formula  theory  remark  result
Pt3Sn/GaP(001) interface  r²SCAN with HSE06 band edges  this method failed its lab check  E_c − E_F at the interface 1.31 eV; E_F − E_v at the interface 0.92 eV
CoAl/diamond(001) interface  r²SCAN with HSE06 band edges  this method failed its lab check  E_c − E_F at the interface 4.14 eV; E_F − E_v at the interface 1.15 eV
Sn(100)–1L GaS interface  r²SCAN+rVV10 with HSE06 band edges  this method failed a lab check: a barrier's change between two contacts, against spectra  E_c − E_F at the interface 0.674 eV; E_F − E_v at the interface 2.60 eV
MoP2(021) (Cmc21) on top of La2Pd2O5(111) (P42/m)  r²SCAN+rVV10 with HSE06 band edges  this method failed a lab check: a barrier's change between two metals on one substrate  E_c − E_F at the interface 0.94 eV; E_F − E_v at the interface 1.92 eV
Pnnm NiSb2(010) on I41/amd TiO2(101)  r²SCAN+rVV10 with HSE06 band edges  this method failed a lab check: a barrier's change between two metals on one substrate  E_c − E_F at the interface 0.53 eV; E_F − E_v at the interface 3.06 eV
ScGa2/AlN(0001) interface  r²SCAN with HSE06 band edges  this method failed its lab check  E_c − E_F at the interface 2.32 eV; E_F − E_v at the interface 3.29 eV
ZrSi/O-terminated diamond(111) interface  r²SCAN with HSE06 band edges  this method failed its lab check  E_c − E_F at the interface 3.60 eV; E_F − E_v at the interface 1.70 eV
Lu5Si3/Si(001) interface, with interfacial Mg  r²SCAN with HSE06 band edges  this method failed its lab check  E_c − E_F at the interface 0.19 eV; E_F − E_v at the interface 0.93 eV
amorphous Si2Ta2O9 in contact with Ge  r²SCAN with hybrid band edges  a learned potential made the glass; this method failed its lab check  conduction band discontinuity (Si2Ta2O9 relative to Ge) 1.93 eV; valence band discontinuity (barrier for holes) 4.209 eV
Fm-3m Ag(111) on R-3 CrI3(0001)  r²SCAN+rVV10 with HSE06 band edges  this method failed a lab check: a barrier's change between two metals on one substrate  E_c − E_F at the interface 0.55 eV; E_F − E_v at the interface 0.92 eV
I4/mmm MoSi2(110) on I4/mmm BaO2(001)  r²SCAN+rVV10 with HSE06 band edges  this method failed a lab check: a barrier's change between two metals on one substrate  E_c − E_F at the interface 1.31 eV; E_F − E_v at the interface 2.55 eV
Er5Ga3/Ge(001) interface  r²SCAN with HSE06 band edges  this method failed its lab check; 4f levels left out  E_c − E_F at the interface 0.18 eV; E_F − E_v at the interface 0.47 eV
amorphous Hf0.8P0.2O2.1 in contact with GaN  r²SCAN with hybrid band edges  a learned potential made the glass; this method failed a lab check: barrier for electrons  conduction band discontinuity (Hf0.8P0.2O2.1 relative to GaN) 2.535 eV
Mo(110) (Im-3m) on top of WS2(0001) (P63/mmc)  r²SCAN+rVV10 with HSE06 band edges  this method failed a lab check: a barrier's change between two metals on one substrate  E_c − E_F at the interface 0.58 eV; E_F − E_v at the interface 0.92 eV
Pt3Si/diamond(001) interface  r²SCAN with HSE06 band edges  this method failed its lab check  E_c − E_F at the interface 4.48 eV; E_F − E_v at the interface 0.81 eV
Os(0001)–1L ZrSe3 interface  r²SCAN+rVV10 with HSE06 band edges  the sheet didn't stay whole; this method failed a lab check: a barrier's change between two contacts, against spectra  E_c − E_F at the interface 0.121 eV; E_F − E_v at the interface 1.103 eV
LaPd3(100) (Pm-3m) on top of SrZrO3(010) (Pnma)  r²SCAN+rVV10 with HSE06 band edges  this method failed a lab check: a barrier's change between two metals on one substrate  E_c − E_F at the interface 0.89 eV; E_F − E_v at the interface 4.41 eV
Co2Si(101) (Pnma) on top of AlInAs2(100) (P-4m2) [zincblende (110)]  r²SCAN+rVV10 with HSE06 band edges  this method failed a lab check: a barrier's change between two metals on one substrate  E_c − E_F at the interface 0.52 eV; E_F − E_v at the interface 0.88 eV
amorphous Ge0.8Ba0.2O1.8 on GaN  r²SCAN with hybrid band edges  a learned potential made the glass; this method failed a lab check: barrier for electrons  conduction band discontinuity (Ge0.8Ba0.2O1.8 relative to GaN) 1.199 eV
NbCr2 on InGaP2(001)  r²SCAN with HSE06 band edges  this method failed its lab check  E_c − E_F at the interface 0.62 eV; E_F − E_v at the interface 1.12 eV
NiSi2(110) (Fm-3m) on top of BaWO4(001) (I41/a)  r²SCAN+rVV10 with HSE06 band edges  this method failed a lab check: a barrier's change between two metals on one substrate  E_c − E_F at the interface 1.68 eV; E_F − E_v at the interface 4.53 eV
NbH2/6H-SiC(0001) interface  r²SCAN with HSE06 band edges  this method failed its lab check  E_c − E_F at the interface 0.47 eV; E_F − E_v at the interface 2.44 eV
Cu3Se2 on SiGe(001)  r²SCAN with HSE06 band edges  this method failed its lab check  E_c − E_F at the interface 0.87 eV; E_F − E_v at the interface 0.16 eV
film of Bi(0001) on Al2O3(100) (β-gallia type)  r²SCAN+rVV10 with HSE06 band edges  -  E_c − E_F at the interface 2.50 eV
Fm-3m ZrC(100) on P6/mmm Li3N(10-10)  r²SCAN+rVV10 with HSE06 band edges  this method failed a lab check: a barrier's change between two metals on one substrate  E_c − E_F at the interface 0.32 eV; E_F − E_v at the interface 1.68 eV
Zr(0001)–1L GaSe interface  r²SCAN+rVV10 with HSE06 band edges  the sheet didn't stay whole; this method failed a lab check: a barrier's change between two contacts, against spectra  E_c − E_F at the interface 1.682 eV; E_F − E_v at the interface 1.306 eV
Ni2Si(100) (Pnma) on top of Si2CN4(100) (Aea2)  r²SCAN+rVV10 with HSE06 band edges  this method failed a lab check: a barrier's change between two metals on one substrate  E_c − E_F at the interface 3.28 eV; E_F − E_v at the interface 2.49 eV
NdB6(111) (Pm-3m) on top of ScAlN2(100) (Pmc21) [wurtzite (11-20)]  r²SCAN+rVV10 with HSE06 band edges  this method failed a lab check: a barrier's change between two metals on one substrate; 4f levels left out  E_c − E_F at the interface 1.59 eV; E_F − E_v at the interface 2.62 eV
GdSi/Si(001) interface, with interfacial In  r²SCAN with HSE06 band edges  this method failed its lab check; 4f levels left out  E_c − E_F at the interface 0.42 eV; E_F − E_v at the interface 0.70 eV
Pnma SrRuO3(100) on R-3m SrCN2(01-12)  r²SCAN+rVV10 with HSE06 band edges  this method failed a lab check: a barrier's change between two metals on one substrate  E_c − E_F at the interface 2.29 eV; E_F − E_v at the interface 2.12 eV
RuAl(110) (Pm-3m) on top of VS4(11-1) (C2/c)  r²SCAN+rVV10 with HSE06 band edges  this method failed a lab check: a barrier's change between two metals on one substrate  E_c − E_F at the interface 1.00 eV; E_F − E_v at the interface 0.56 eV
Gd/Ga2AsSb(001) interface  r²SCAN with HSE06 band edges  this method failed a lab check: a barrier's change between two contacts on one III–V crystal; this method failed a lab check: a barrier's change between two nitrides or other such compounds on Si or Ge; 4f levels left out  E_c − E_F at the interface -0.13 eV; E_F − E_v at the interface 0.54 eV